Simulation summary

CrTa$_{4}$ZrB$_{6}$ (P2/m, #10); r2SCAN meta-GGA; mass per unit volume 10.84 g/cm^3; average nearest-neighbor distance 2.249 Å; lattice parameter along the a axis 5.570 Å; lattice parameter b 3.236 Å; c 7.924 Å; interaxial angle β in the conventional cell 90.16 degrees
Mn$_{3}$CoSn$_{4}$ (P4/mmm, #123); r2SCAN meta-GGA; mass per unit volume 7.835 g/cm^3; average nearest-neighbor distance 2.884 Å; lattice parameter along the a axis 3.091 Å; c 15.49 Å; average Sn-site bond length (first coordination sphere) 2.990 Å
Cr$_{3}$Fe$_{2}$Co$_{2}$ (Cm, #8); DFT (PBEsol); mass per unit volume 8.469 g/cm^3; average nearest-neighbor distance 2.377 Å; lattice parameter along the a axis 16.22 Å; lattice parameter b 3.918 Å; c 2.396 Å; interaxial angle β in the conventional cell 96.92 degrees
AgPb$_{2}$GaS$_{4}$ (Pmn2$_{1}$, #31); r2SCAN meta-GGA; mass per unit volume 5.454 g/cm^3; average nearest-neighbor distance 2.422 Å; lattice parameter along the a axis 8.095 Å; lattice parameter b 8.683 Å; c 6.240 Å; mean distance d$_{avg}$ of the 4 nearest atoms from the Pb site 2.908 Å